Computed values

DFT-LDA run on V4Ru4Ni5 (100) surface in I4/m, film thickness 9.2 Å finished: mean density of states in a window of roughly ±0.2 eV centred on EF = 0.950 states/eV per atom
PBEsol+DMFT run on MgNi3 in P6_3/mmc finished: largest lasting magnetic moment of any d shell in the paramagnetic regime = 0.223 Bohr magnetons, instantaneous d-shell moment (maximum over sites) = 0.971 Bohr magnetons, quasiparticle mass renormalisation = 1.994